Computed values

B3LYP-D4/C-PCM predicts that Ge–O bond cleavage in Ge(OH)F₂-OSiH₃ (a cluster model of SiGe oxide) by aqueous HF₂⁻ (explicit solvation by 3 further H2O, 1 mol dm⁻³ etchant, by an associative mechanism) (remark: this method missed its lab check) has a G(top) − G(bottom) at 25 °C for the two points that set the ωB97M-V barrier of 43.8 kJ mol⁻¹.